DFT-HSE06 gives a neutral Te-on-Sc antisite (next to 1 Se, 2 Si and 3 Te) in Sc6Si2Te3Se in P-1 (36-atom cell, from the pure elements) (remark: doubtful: it includes the strain energy of another functional's geometry) a defect formation enthalpy ΔH<sub>f</sub> of 2.8 eV.
r²SCAN+SOC predicts that a neutral La interstitial in La3Pt4Zn4 in C2/m (33-atom cell, from the pure elements) (remark: doubtful: it includes the strain energy of another functional's geometry) has a defect formation enthalpy ΔH<sub>f</sub> of 1.5 eV.
MACE-MPA-0 (machine-learned potential) predicts that neutral Ge on the Zn site (site 3 of 3) in Ir<sub>6</sub>Zn<sub>5</sub>Ge in Cmmm, orthorhombic (36-atom cell, from the pure elements) has a defect formation enthalpy ΔH<sub>f</sub> of -0.4 eV.
MACE-MPA-0 (machine-learned potential) predicts that a neutral Si vacancy defect (site 11 of 11) in Sn<sub>2</sub>GeSi<sub>11</sub> in Cm, monoclinic (42-atom cell, from the pure elements) has a defect formation enthalpy ΔH<sub>f</sub> of 2.5 eV.
r²SCAN+D3(BJ)-ATM predicts that a neutral B vacancy defect in SrYBS<sub>4</sub> in P2<sub>1</sub>/m, monoclinic (28-atom cell, from the pure elements) has a defect formation enthalpy ΔH<sub>f</sub> of 3.8 eV.
SevenNet-l3i5 (machine-learned potential) predicts that a neutral Ni-on-Sc antisite in ScPd2Ni in P4/mmm (32-atom cell, from the pure elements) has a defect formation enthalpy ΔH<sub>f</sub> of 3.2 eV.
DFT-r2SCAN predicts that a neutral Sc vacancy defect in Heusler ScPd<sub>2</sub>Pb (32-atom cell, from the pure elements) has a defect formation enthalpy ΔH<sub>f</sub> of 2.7 eV.
DFT-PBEsol gives a neutral Te vacancy defect (site 2 of 7) in CdHg<sub>3</sub>Zn<sub>3</sub>Te<sub>7</sub> in R3m, rhombohedral (42-atom cell, from the pure elements) a defect formation enthalpy ΔH<sub>f</sub> of 1.7 eV.